Simulation summary

With PET-OMAD-S (machine-learned potential), we obtain for AuCdSn2 (P-3m1, No. 164) an energy relative to the P-6m2 order with 50% unlike pairs of -34.95 meV/atom.